DFT results

r2SCAN+rVV10 gives C4H4N6S4Zn (space group P212121) an occupation n_3d per Zn atom of 10, a mean energy of the filled zinc 3d states measured from the valence band edge of -5.72 eV, an occupation n_2p per C atom of 2.1, a mean energy of the filled carbon 2p states measured from the valence band edge of -5.80 eV, an occupation n_2p per N atom of 3.7 and a mean energy of the filled nitrogen 2p states measured from the valence band edge of -5.21 eV. r2SCAN+U predicts that BaNiRu2O8 (space group C2/m) has a ΔHf of -1.44 eV atom⁻¹.